First-principles data

rutile titanium(IV) oxide, H–H complex (H_i–H_i), charge +1, spin 1/2, about C1 symmetry, nucleus: Ti with 6 O at 1.99 to 2.04 Å, with the most spin | r2SCAN on HSE06 geometries (remark: hardly checked against measurements for such a metal; this charge is never the stable one; the orbital term is left out, and may be large; in a test radical the isotropic part was over 25% off the all-electron value) | ⁴⁷Ti anisotropic hyperfine coupling b (A∥ = a + 2b) 8.23 MHz